Calculated properties

MgPbF₆ (R3̄, No. 148) was studied in r²SCAN, where its vibrational Helmholtz free energy at 50 K equals 51 meV atom⁻¹, its vibrational Helmholtz free energy at 100 K equals 48 meV atom⁻¹, its vibrational Helmholtz free energy at 200 K equals 35 meV atom⁻¹, its vibrational Helmholtz free energy at 298 K equals 13 meV atom⁻¹, its vibrational Helmholtz free energy at 600 K equals -93 meV atom⁻¹ and its vibrational Helmholtz free energy at 1000 K equals -291 meV atom⁻¹. Within HSE06 + SOC, electrons in half-Heusler CoTiSb is found to have a Seebeck coefficient S at T = 900 K and doping concentration 1e+18 cm⁻³ of -761 μV K⁻¹, a Seebeck coefficient S at T = 900 K and doping concentration 1e+19 cm⁻³ of -583 μV K⁻¹, a Seebeck coefficient S at T = 900 K and doping concentration 1e+20 cm⁻³ of -386 μV K⁻¹ and a Seebeck coefficient S at T = 900 K and doping concentration 1e+21 cm⁻³ of -196 μV K⁻¹. Within r2SCAN+rVV10 and r2SCAN, defect chalcopyrite In₂HgTe₄ is found to have a largest thickness-shear coupling k² of 1.8 %, a largest thin-film piezoelectric coefficient e31,f of 0.23 C/m² and a (e31,f²/ε)_max of 0.43 GPa. Within HSE06 + SOC, holes in SnGa₄Sb₂Se (I4̄2m, No. 121) is found to have a Seebeck coefficient S at T = 600 K and doping concentration 1e+18 cm⁻³ of 519 μV K⁻¹, a Seebeck coefficient S at T = 600 K and doping concentration 1e+19 cm⁻³ of 331 μV K⁻¹, a Seebeck coefficient S at T = 600 K and doping concentration 1e+20 cm⁻³ of 167 μV K⁻¹ and a Seebeck coefficient S at T = 600 K and doping concentration 1e+21 cm⁻³ of 72 μV K⁻¹.